Calculated properties

With HSE06, we obtain for orthorhombic Zr4TaAl (Amm2, no. 38) a bulk modulus of 108 GPa.

With PBEsol, we obtain for hexagonal Ba3Sr3B2P2O6 (P-6m2, no. 187) a bulk modulus of 54 GPa.